crystal	system	theory	remark	result
a free-standing (001) film of 12 cation layers cut from polar orthorhombic (Pca21) HfO2	polar axis c, 1×2 cell, with 1 × (O²⁻ added on the positive face and O²⁻ taken off on the negative face) per 52 Å² cell	r2SCAN+rVV10	not checked against measurements; the k-mesh can miss a band edge	ionisation energy (polarization's positive face) 7.58 eV; ionisation energy (polarization's negative face) 7.54 eV; electron affinity (polarization's positive face) 3.77 eV; electron affinity (polarization's negative face) 3.72 eV; calculated band gap (counting any surface states) 3.82 eV
free-standing (100) slab of monoclinic (P21/c) ZrO$_2$ with 6 cation layers	1 O removed per 28 Å² of each surface, with 2 Cl added in place of each	r2SCAN+rVV10	the same calculation in HSE06 missed its lab check; the k-mesh can miss a band edge	ionisation energy (from the bulk band edge, mean of both faces) 8.91 eV
free-standing ($\bar{1}$11) slab of monoclinic (P21/c) Hf$_{0.5}$Zr$_{0.5}$O$_2$ with 6 cation layers	alternating Hf and Zr planes, bare surfaces	r2SCAN+rVV10	the same calculation in HSE06 missed its lab check; the k-mesh can miss a band edge	ionisation energy (from the bulk band edge, mean of both faces) 7.21 eV